First-principles data

r2SCAN+DMFT at 600 K with a fixed double counting predicts that FeDyB4 in No. 123 (remark: 4f levels left out) has a DMFT luminous transmittance of a 10 nm thick metallic film of 29 %, a paramagnetic gap from the DMFT optics calculation of 0.0 eV, an optical spectral weight ratio SW_DMFT/SW_band (0.5 eV cutoff) of 71 %, an α(5000 nm) from DMFT of 23.2 per μm, a 5000 nm optical reflectivity within DMFT of 82 % and an α_sol (flat surface, DMFT) of 52 %.